| crystal | case | functional | remark | energy of the transition state less that on the clean surface, both relative to the gas [eV] |
|---|---|---|---|---|
| surface reaction HCOOH* → HCOO* + H* over Ru(0001) at a Me-amd coverage of 3.1 per nm² | 1.59 nm² cell, Me-amd: N,N'-dimethylacetamidinate | optB88-vdW//rev-vdW-DF2 | the same calculation in rev-vdW-DF2 missed its lab check on clean surfaces' barriers; it binds differently on the clean surface; the clean surface's cell may differ in width | 0.11 |
| RhCl3(ads) → RhCl2(ads) + Cl(ads) on Rh(111) at a CH3 precoverage of 7.0 nm⁻² | 1.01 nm² cell | optB88-vdW//rev-vdW-DF2 | the same calculation in rev-vdW-DF2 missed its lab check on clean surfaces' barriers; the saddle has no imaginary mode on a rigid slab; the clean surface's value is doubtful | 1.37 |
| dissociation of adsorbed CoH(PF3)4 into adsorbed Co(PF3)4 and H on CH3-precovered Co/Si-terminated CoSi(100) (5.1 CH3/nm²) | 1.56 nm² cell | r²SCAN+rVV10//rev-vdW-DF2 | the same calculation in rev-vdW-DF2 missed its lab check on clean surfaces' barriers; the barrier may be too high, as the path starts above the reactants' lowest state; the slab's lower magnetic state isn't used; the clean surface's value is doubtful | 1.00 |
| reaction Ta((CH3)3CN)* → Ta* + (CH3)3CN* on Al-terminated Al3Ta(110) precovered with 17.2 Al per nm² | 1.4 nm² cell | rev-vdW-DF2 | this method missed its lab check on clean surfaces' barriers; the barrier may be far too high, as the path may not begin at the reactant's lowest pose; the surface itself rearranges; a lower path, on which other bonds change too, may exist; the clean surface was searched harder than the layer; only an estimate, as no saddle converged | 0.98 |
| reaction Ti(CH3NCH2)(N(CH3)2)* → Ti(N(CH3)2)* + CH3NCH2* on Al-terminated Al3Ti(110) precovered with 8.6 C per nm² | 1.4 nm² cell | RPBE//rev-vdW-DF2 | the layer has a lower arrangement that the search missed; the barrier may be too high, as the path starts above the reactants' lowest state; the surface itself rearranges; may include a further rebuilding of the surface | -1.07 |
| reaction Al(CH3CH(CH2)CH3)3* → Al(CH3CH(CH2)CH3)2* + CH3CH(CH2)CH3* on Al/Ni-terminated NiAl(110) precovered with 1.8 PF3 per nm² | 1.64 nm² cell | RPBE//rev-vdW-DF2 | the saddle has no imaginary mode on a rigid slab; the clean surface's value is doubtful | 0.30 |
| reaction AlH3(N(CH3)3)* → AlH2(N(CH3)3)* + H* on Al/Ir-terminated IrAl(110) precovered with 6.8 Cl per nm² | 1.02 nm² cell | rev-vdW-DF2 | this method missed its lab check on clean surfaces' barriers; the saddle has no imaginary mode on a rigid slab | 0.33 |
| RhCl3* → RhCl2* + Cl* on Rh-precovered Al/Rh-terminated RhAl(110) (15.8 Rh/nm²) | 1.01 nm² cell | rev-vdW-DF2 | this method missed its lab check on clean surfaces' barriers; the surface itself rearranges; the clean surface's value is doubtful | -0.51 |
| the reaction Al(CH3)3* → Al(CH3)2* + CH3* on Mo(321) precovered with 3.6 N(CH3)2 per nm² | 1.11 nm² cell | RPBE//rev-vdW-DF2 | the layer rearranges into a higher form than its reference, and a lower one may exist; the clean surface's value is doubtful | 3.04 |
| SiHCl3* → SiHCl2* + Cl* on Si-terminated C54-TiSi2(111) with preadsorbed N(CH3)2 at 3.7 nm⁻² | 1.36 nm² cell | r²SCAN+rVV10//rev-vdW-DF2 | the same calculation in rev-vdW-DF2 missed its lab check on clean surfaces' barriers; the barrier may be too high, as the path starts above the reactants' lowest state; the surface itself rearranges; only an estimate, as no saddle converged; it binds differently on the clean surface | 0.40 |
| reaction HI* → H* + I* on Ni-terminated δ-Ni2Si(100) (axes b < a < c) precovered with 6.7 I per nm² | 1.05 nm² cell | r²SCAN+rVV10//rev-vdW-DF2 | the same calculation in rev-vdW-DF2 missed its lab check on clean surfaces' barriers; the barrier may be too high, as the path starts above the reactants' lowest state; the saddle is mainly another motion than the bond's breaking; the clean surface's value is doubtful | 0.48 |
| the reaction Si2H6* + Cl* → SiH3SiH2* + HCl* on Si-terminated Mo3Si(110) precovered with 8.9 Cl per nm² | 1.35 nm² cell | RPBE//rev-vdW-DF2 | the barrier may be too high, as the path starts above the reactants' lowest state; the surface itself rearranges; the layer rearranges into a higher form than its reference, and a lower one may exist; the clean surface was searched harder than the layer; it binds differently on the clean surface | 4.62 |
| H transfer to the surface (SiH4* → SiH3* + H*) on the Si-terminated NiSi2(111) slab with a preadsorbed Ni layer of 15.6 atoms nm⁻² | 1.15 nm² cell | optB88-vdW//rev-vdW-DF2 | the same calculation in rev-vdW-DF2 missed its lab check on clean surfaces' barriers; it binds differently on the clean surface | -1.88 |
| reaction Ir(hfac)(CO)2* → Ir(CO)2* + hfac* on Ir(211) precovered with 2.2 Si per nm² | 1.82 nm² cell, hfac: hexafluoroacetylacetonate | rev-vdW-DF2 | this method missed its lab check on clean surfaces' barriers; the barrier may be too high, as the path starts above the reactants' lowest state; the saddle has no imaginary mode on a rigid slab; it binds differently on the clean surface | 1.19 |
| reaction Sc(N(CH3)2)3* → Sc(CH3NCH2)(N(CH3)2)2* + H* on Al/Sc-terminated Al3Sc(111) precovered with 3.4 CH3CH(CH2)CH3 per nm² | 2.03 nm² cell | r²SCAN+rVV10//rev-vdW-DF2 | the same calculation in rev-vdW-DF2 missed its lab check on clean surfaces' barriers; it binds differently on the clean surface | 2.53 |
| SiH3N(CH3)2* → SiH2N(CH3)2* + H* step on IrSi(011) with Si termination, axes b < a < c, and 5.1 F per nm² preadsorbed | 1.57 nm² cell | r²SCAN+rVV10//rev-vdW-DF2 | the same calculation in rev-vdW-DF2 missed its lab check on clean surfaces' barriers; only an estimate, as no saddle converged; the clean surface's value is doubtful | 0.53 |